BaLaNiSbO6 (space group Cm), at 8 GPa | HSE06 | magnetic moment: 0.2 Bohr magnetons per atom
In<sub>2</sub>LaNaI<sub>6</sub> (space group R3, #146), -1.5% uniaxial strain along [0001] | HSE06 | volume per atom: 46 Å3/atom
TiNbGa2As2 (space group P4mm) | PBEsol | minimum optical phonon frequency ω<sub>min</sub> at the Γ point (imaginary modes negative): 86.64 cm-1
Pd<sub>2</sub>RuV (space group P4/mmm, #123), on the lattice of VRuCo2 | vdW-DF-cx | density of states N(E) averaged over approximately E<sub>F</sub> ± 0.2 eV: 0.687 states/eV per atom | average Fermi velocity: 3.789 10⁵ m/s
Ru3Pt (space group Imm2) | vdW-DF3-opt1 | volume per atom: 14 Å3/atom
Pd<sub>2</sub>PtMn (space group P4/mmm, #123) | PBEsol+SOC | magnetic moment: 1.0 Bohr magnetons per atom
InAg<sub>4</sub>La (space group Cmmm, #65) | LDA | density of states N(E) averaged over approximately E<sub>F</sub> ± 0.2 eV: 0.497 states/eV per atom
Ga<sub>4</sub>In<sub>2</sub>Te<sub>5</sub>Se (space group Cm, #8), +3% biaxial strain in the (010) plane | HSE06+D3 | theoretical minimum direct band gap: 1.605 eV | ΔE vs. the undeformed cell: 6.514 meV atom⁻¹ | avg. in-plane stress (+ = tension): 1.077 GPa
WSr<sub>3</sub>Se<sub>6</sub> (space group C2/m, #12) | LAK | strong-absorption onset (α = 10 μm⁻¹): 0.765 eV | reflectivity at 589 nm: 22.26 % | index of refraction at 589 nm: 1.705 | extinction coefficient at 589 nm: 1.207 | index of refraction at 193 nm: 1.841 | extinction coefficient at 193 nm: 1.885
LiBaAgHfS4 (space group P-42c) | MS1 | strong-absorption onset (α = 10 μm⁻¹): 2.938 eV | reflectivity at 589 nm: 19.43 % | index of refraction at 589 nm: 2.576 | extinction coefficient at 589 nm: 0.018 | index of refraction at 193 nm: 1.981 | extinction coefficient at 193 nm: 1.562
Pt<sub>2</sub>Lu<sub>2</sub>O<sub>7</sub> (space group Fd-3m, #227), -3.6% biaxial strain in the (111) plane, other dimensions held | r²SCAN | average distance from each atom to its closest neighbor: 2.017 Å | minimum distance from O to its nearest neighbors: 1.972 Å | longest O bond length in the first coordination shell: 2.161 Å
BaMnCO3F2 (space group P63/m), spins ferromagnetic | LDA | largest on-site spin moment: 4.523 Bohr magnetons